Simulation summary

## ordered Al0.5Ga1.5Se3 (Cm, no. 8)
PBEsol+D3(BJ) results
remark: doubtful: it includes the strain energy of another functional's geometry
mixing energy relative to Ga2Se3 and Al2Se3 in the I41md structure: 3.104 meV per atom

## AlGaSe3 (Cc, no. 9)
PBEsol+D3(BJ) results
remark: doubtful: it includes the strain energy of another functional's geometry
mixing energy relative to Ga2Se3 and Al2Se3 in the I41md structure: 3.285 meV per atom